Compound & Symmetry & Case & Theory & Remark & E$_{form}$ (E$_{F}$ at midgap) [eV] \\
\hline
Ag3SbSe4 & Pmn21 & Sb on Ag's site, site 2a at 0 0.16 0, in the growth that favours it most & r²SCAN+rVV10 with HSE06 band edges & further charges may be stable; From another starting structure this defect rearranged the whole cell, so a lower form exists, its energies are upper limits, and its levels may be wrong & 1.40 \\
orthorhombic SrAg$_{2}$SiS$_{4}$ & I222 & Li replacing Sr (Li$_{Sr}$), in the growth limit that most favours this defect & r²SCAN with HSE06 band edges & - & -0.62 \\